Simulation summary

GW (G₀W₀@PBEsol) predicts that LaSi2TaO8 (space group I-4m2) has a theoretical minimum vertical band gap of 5.064 eV.